InGaZnO4 in the amorphous state, Zn atom (bonded to 5 O; 3.92 Å from the defect) at an O vacancy holding one H (charge -1; as H on metal; the missing O was bonded to 1 In and 3 Zn; nearest metals In at 1.4 Å, Zn at 2.2 Å, Zn at 2.4 Å, Zn at 3.0 Å and In at 3.2 Å)
functional: DFT (r2SCAN)
remark: not checked against measurements; a learned potential made the glass; metals trap two of the electrons, and in HSE06 such forms are almost never as stable as charge +1; includes a lasting rearrangement of the glass; without the cell's charged background, about 0.2 eV higher per unit of positive charge; with the core hole its sign may differ
initial-state zinc 1s core-electron binding energy minus its mean value in the film without defects: -0.04 eV
initial-state Zn 1s core-level shift (CLS) from the same atom's binding energy in the pristine structure: 0.12 eV